First-principles data

Compound  Symmetry  Case  Theory  Remark  Harmonic mean of the directional hole effective masses [mₑ]
orthorhombic Ag2SO4  Fddd  -3% biaxial strain in the (100) plane  GGA-PBEsol  doubtful  1.247